Calculated properties

crystal  symmetry  case  theory  total energy minus that of the C2 configuration in which 50% of pairs are unlike [meV atom⁻¹]
ordered HgGeP0.5As1.5  C2, #5  C2 chemical order, 42% hetero-pairs  PBEsol  3.775